Compound, Case, Method, Harmonic wavenumber of the guest with the sheet held still (highest mode) [cm-1], Harmonic wavenumber of the guest with the sheet held still (2nd highest mode) [cm-1], Imaginary wavenumber along the path with the sheet held still [cm-1]
one NO molecule on free-standing monolayer h-BN with a triangular nine-atom hole (six B and three N) whose 9 rim atoms each carry one H, saddle-point configuration for penetration, r2SCAN+rVV10, 1948, 132, 122